* CaNiSi (space group #62): r²SCAN net moment 0.00 μB/atom
* Gd₆MnPo₂ (space group #189): r²SCAN net moment 4.98 μB/atom
* ordered AgGa₀.₅Al₀.₅O₂ (space group #164): r²SCAN net moment 0.00 μB/atom
* GeP4Se8 (space group F-43m): r²SCAN+rVV10 net moment 0.00 μB/atom
* NaBa₃PdO₆ (space group #167): r²SCAN net moment 0.09 μB/atom
* Ca₃Te₂Se (space group #164): r²SCAN+rVV10 net moment 0.00 μB/atom
* Al₈Te₁₂S₃ (space group #15): r²SCAN+rVV10 net moment 0.00 μB/atom
* Tm₁₁Rh₄In₉ (space group #65): r²SCAN (remark: 4f moments left out) net moment 0.00 μB/atom
* Ag₂HgSiSe₄ (space group #82): r²SCAN+rVV10 net moment 0.00 μB/atom
* Fe₂Co₃Ga (space group #164): GGA-PBEsol net moment 1.60 μB/atom
* W₂Ir₃B₅ (space group #44): r²SCAN net moment 0.00 μB/atom
* Hf₂Zn (space group #139): r²SCAN+rVV10 net moment 0.00 μB/atom
* ZrAg₂ (space group #139): r²SCAN net moment 0.00 μB/atom
* åkermanite-type Sr₂CuSi₂O₇: r²SCAN net moment 0.00 μB/atom
* InSiS₃ (space group #148): r²SCAN net moment 0.00 μB/atom
* Zr₇Ta₈MoC₁₆ (space group #2): r²SCAN net moment 0.00 μB/atom
* Na4MgSi2Se6 (space group C2): r²SCAN net moment 0.00 μB/atom
* Sc₂RuGeSi (space group #12): r²SCAN+rVV10 net moment 0.00 μB/atom
* UFeRh₂ (space group #123): r²SCAN net moment 0.37 μB/atom
* La₂NiSn₄ (space group #38): r²SCAN net moment 0.00 μB/atom
* Ca₅UN₅ (space group #12): r²SCAN+rVV10 (remark: the magnetic order is undecided) net moment 0.09 μB/atom
* raspite-type lead tungsten oxide: HSE net moment 0.00 μB/atom
* ScTa₂C₃ (space group #71): r²SCAN net moment 0.00 μB/atom
* HfS3 (space group P21/m): HSE06+D3 net moment 0.00 μB/atom
* Th4GeAs3 (space group Pm-3m): r²SCAN+rVV10 net moment 0.00 μB/atom
* Tm4SnSe3 (space group I4/mmm): r²SCAN (remark: 4f moments left out) net moment 0.00 μB/atom
* Mg7In8MoF40 (space group P-1): r²SCAN0 (remark: the magnetic order is undecided) net moment 0.06 μB/atom
* Th₅Ge₄As (space group #87): r²SCAN+rVV10 net moment 0.00 μB/atom
* NaSmCoWO₆ (space group #4): r²SCAN+rVV10 (remark: 4f moments left out) net moment 0.00 μB/atom
* TbMgNi (space group #63): r²SCAN (remark: 4f moments left out) net moment 0.00 μB/atom
* La2MgSb2 (space group I4/mmm): r²SCAN net moment 0.00 μB/atom
* caesium hexafluoromanganate(IV) (space group #225): r²SCAN+U (remark: the magnetic order is undecided) net moment 0.33 μB/atom